Computed values

With r2SCAN+rVV10, we obtain for ReAg2Cl7 in C2/c an Ag 4d projected DOS at the Fermi level (states/eV per Ag atom) of 0.33, a Re 5d projected DOS at the Fermi level (states/eV per Re atom) of 0.73 and a Cl 3p projected DOS at the Fermi level (states/eV per Cl atom) of 0.22.
Calculations on NiMnScP2 in I-4m2 with r2SCAN yield an incompressibility of 134 GPa.